{"compound": "orthorhombic Cd2SnMgSe4", "space_group": "Pmm2", "method": "DFT (PBE)", "density [g/cm^3]": 4.201, "mean NN distance [Å]": 2.656, "length of lattice vector a [Å]": 4.320, "unit-cell edge length b [Å]": 9.884, "unit-cell parameter c [Å]": 6.330, "mean radius of the first coordination shell around the selenium site [Å]": 2.725}
{"compound": "trigonal Sn2Si4C3Ge3", "space_group": "P3m1", "system": "at a pressure of 4 GPa", "method": "rev-vdW-DF2", "volume [Å³ per atom]": 15.9}
{"compound": "trigonal Ti2Te3", "space_group": "P-31c", "system": "in the Cr2Te3 lattice", "method": "DFT (PBEsol)", "computed E_gap [eV]": 0.00}
{"compound": "Cr2CN", "space_group": "R-3m", "system": "spins ferromagnetic", "method": "DFT (PBEsol)", "magnetization M [μB/atom]": 0.79}
{"compound": "monoclinic InGa3P3As", "space_group": "Cm", "system": "-2% isotropic strain within the (001) plane", "method": "DFT (PBEsol)", "computed E_gap [eV]": 0.91}
{"compound": "cubic potassium metaniobate", "system": "ε_biax = +2.25% in the (001) plane, all other strains zero", "method": "DFT (PBE)", "computed minimum direct band gap [eV]": 2.003}
{"compound": "AlB2-type hafnium diboride", "system": "uniaxially strained by -3% along [0001]", "method": "DFT (r2SCAN)", "density of states N(E) averaged over approximately E_F ± 0.2 eV [states/eV per atom]": 0.093, "energy difference ΔE with respect to the unstrained lattice [meV/atom]": 12.75, "uniaxial stress (tension positive) [GPa]": -13.09}
{"compound": "NaLuTi2O6", "space_group": "Amm2", "method": "WC", "computed minimum direct band gap [eV]": 2.794}